Simulation summary

Compound	Space group	Theory	V/N [Å³ per atom]
Ba3HfZr2O9	P4/mmm	r²SCAN	14.7